Calculated properties

free-standing ZrO2 slab (parent phase: monoclinic P21/c, orientation: (111), cation layers: 6), bare, doped with 1 Sr for Zr and 1 O vacancy per 49 Å² cell, dopants in the second cation layer; LDA on r2SCAN+rVV10 geometries (remark: the same calculation in r2SCAN+rVV10 missed its lab check; includes a lasting rearrangement of the host); dopant segregation energy referenced to the mid-film site, negative when segregation is favored -1.069 eV per Sr